DFT results

Compound; Case; Method; Remark; log10 of the forward rate constant in s⁻¹ at 200 °C; log10 of the forward rate constant in s⁻¹ at 300 °C; log10 of the forward rate constant in s⁻¹ at 400 °C; Base-10 logarithm of the per-site reverse rate constant in s⁻¹ at 300 °C and unit coverages
*BHF → *BH + *F over Mo(321); -; harmonic transition-state theory on optB88-vdW//rev-vdW-DF2; the same calculation in rev-vdW-DF2 missed its lab check on barriers; 9.6; 10.2; 10.6; 2.7
the reaction CNC(CH2)NC* → CH2CNC* + CN* on Ru(0001) precovered with 3.9 CN per nm²; 1.02 nm² cell; harmonic transition-state theory on rev-vdW-DF2; "this method missed its lab check on clean surfaces' barriers; the layer rearranges into a higher form than its reference, and a lower one may exist"; 2.2; 4.3; 5.7; 8.0
*CH3C(C)OH → *CH2C(C)OH + *H over Rh(211); -; harmonic transition-state theory on r2SCAN+rVV10//rev-vdW-DF2; "the same calculation in rev-vdW-DF2 missed its lab check on barriers; the slab's lower magnetic state isn't used"; 10.3; 10.7; 10.9; 7.0